SnGeO4 (Cmmm), B substituting for Ge, 1 in 8 / r2SCAN+rVV10 / theoretical largest eigenvalue gap in the neighborhood of the Fermi level: 1.649 eV / theoretical E_LUMO − E_HOMO: 0.199 eV
(110)-oriented BeCl3Cs surface (C2/m, monoclinic), 14.0 Å film / DFT (r2SCAN) / theoretical bandgap energy: 6.18 eV
(100)-oriented BaBiFS2 surface (P4/nmm, tetragonal), 10.5 Å film / DFT (r2SCAN) / CBM depth below vacuum: 4.36 eV
AsPdZr (P63/mmc, hexagonal), Hf-on-Zr substitution (site 1 of 2), 1 in 16 / PET-OMat-S (machine-learned potential) / energy of substitution: 0.49 eV
Al9Mg5 (R-3m, rhombohedral) / BLYP / electronic density of states near the Fermi level (within about 0.4 eV): 0.417 states/eV per atom
(100)-oriented AlBaGaTe4 surface (P4/nbm, tetragonal), 4.2 Å film / DFT (PBEsol) / theoretical smallest valence-to-conduction band gap at the same k-point: 1.828 eV
(110)-oriented AgGaSr2 surface (P4/mmm, tetragonal), 13.5 Å film / hybrid DFT (HSE06) (remark: doubtful) / electronic density of states near the Fermi level (within about 0.2 eV): 0.591 states/eV per atom
HfSi4Ti5 (P4/m, tetragonal) / PET-MAD-S 1.6 (machine-learned potential) / bulk modulus B: 126 GPa
AlMgNiPt (F-43m, cubic) / hybrid DFT (HSE06) (remark: doubtful: it includes the strain energy of another functional's geometry) / formation enthalpy: -0.78 eV atom⁻¹
La2P2PtRh (P-6m2, hexagonal) / SevenNet-l3i5 (machine-learned potential) (remark: without LO-TO splitting) / highest optical phonon frequency at Γ: 263 cm-1
As4Ba4BiPd8Sb3 (Amm2, orthorhombic) / PET-OMat-S (machine-learned potential) / isotropic aggregate VS: 2.003 km/s / θD from elastic constants: 231.5 K
Ta2Mo2Se7Te (Pm), neutral Se-on-Mo antisite (next to 6 Se), 24-atom cell / r2SCAN+rVV10 / electronic density of states near the Fermi level (within about 0.4 eV): 0.461 states/eV per atom